{"compound": "HfS2", "space_group": "C2/m", "method": "optB88-vdW", "harmonic mean of the directional hole effective masses [m₀]": 0.788}
{"compound": "Ca4PtAu", "system": "(001)-oriented slab, about 11 Å thick (on the ordered crystal's own axes), with Sr for the outermost Ca", "method": "HSE06", "electron work function [eV]": 2.7}
{"compound": "Ti2SiN", "space_group": "P6_3/mmc", "system": "neutral nitrogen antisite on the silicon site, 32-atom cell", "method": "HSE06", "N(E) within ~0.4 eV of EF [states/eV per atom]": 0.330}
{"compound": "HgSbP", "space_group": "P3m1", "method": "LDA", "N(E) within ~0.4 eV of EF [states/eV per atom]": 0.314}
{"compound": "Mg2Cd3STe4", "space_group": "Cm", "system": "(010) surface, 4.5 Å film", "method": "HISS+SOC", "ionization potential [eV]": 6.4}
{"compound": "ordered MgSe0.5Te0.5", "space_group": "I-42d", "system": "(110)-oriented surface, 17.5 Å film", "method": "HSE06", "calculated VBM–CBM gap [eV]": 3.3}
{"compound": "Ag2BiAlS4", "space_group": "Pmn2_1", "method": "r²SCAN", "ΔEf [eV atom⁻¹]": -0.6}
{"compound": "CdPb3S4", "space_group": "Pm-3m", "method": "r²SCAN+rVV10", "calculated VBM–CBM gap [eV]": 0.0}
{"compound": "LaYPd2", "space_group": "P4/mmm", "method": "GGA-PBEsol", "N(E) within ~0.4 eV of EF [states/eV per atom]": 0.796}
{"compound": "Cs3PoSe", "space_group": "P-6", "method": "vdW-DF-cx", "calculated width of the largest electronic gap close to EF [eV]": 1.113, "calculated energy separation between the highest filled and lowest empty states [eV]": 1.113}
{"compound": "Ba5O4", "space_group": "I4/m", "system": "(101)-oriented surface, 9.3 Å film", "method": "r²SCAN+D3(BJ)", "surface energy σ [J/m^2]": 0.5}
{"compound": "Ba3HfZrO7", "space_group": "Cmcm", "method": "SCAN", "calculated VBM–CBM gap [eV]": 3.9}